{"formula": "the Σ83 (735)[11-2] symmetric tilt grain boundary in fcc Ag", "xc": "r²SCAN", "remark": "not checked against measurements", "separation work with plain, relaxed crystal surfaces as the final state [J m⁻²]": 1.58, "bulk W_sep on the GB planes [J m⁻²]": 2.13}
{"formula": "Σ5 (430)/(100)[001] asymmetric tilt grain boundary in rock-salt MgO", "xc": "r²SCAN", "remark": "not checked against measurements", "separation work with plain, relaxed crystal surfaces as the final state [J m⁻²]": 1.48, "bulk W_sep on the GB planes [J m⁻²]": 3.29}
{"formula": "TiN (B1) Σ3(55-1)/(117)[1-10] ATGB", "xc": "r²SCAN", "remark": "not checked against measurements; a lower structure may exist", "separation work with plain, relaxed crystal surfaces as the final state [J m⁻²]": 3.06}
{"formula": "Σ = 3 asymmetrical [1-10] tilt boundary (110)/(114) in b.c.c. tungsten", "xc": "r²SCAN", "remark": "not checked against measurements", "separation work with plain, relaxed crystal surfaces as the final state [J m⁻²]": 5.42, "bulk W_sep on the GB planes [J m⁻²]": 7.58}